Calculated properties

Sr2GeSiN4 (I-4) | TASK | harmonic mean of the directional hole effective masses: 1.320 m0
LiBeP (lithium beryllium phosphide) (P4/nmm, No. 129), uniaxial strain ∥ [001]: +0.75% | DFT (LDA) | harmonic mean of the directional hole effective masses: 0.354 m0